First-principles data

low-density a-InGaZnO₄ (ρ = 4.75 g/cm³), Ga atom (neighbours O at 1.81, 1.85 and 1.87 Å; H at 1.62 Å; nearest metal Zn at 2.71 Å; 1.62 Å from the defect) at an O vacancy holding two H (charge +2; as one H on metal and a hydroxyl; the missing O was bonded to 2 In and 1 Ga; nearest metals Ga at 1.7 Å, In at 2.0 Å, In at 2.3 Å, In at 3.6 Å and Zn at 4.6 Å)
functional: LAK ΔSCF on r2SCAN geometries
remark: not checked against measurements; a learned potential made the glass; without the cell's charged background, about 0.2 eV higher per unit of positive charge
core-level Ga 2p binding-energy shift (relative to its element's mean in the defect-free film): 0.09 eV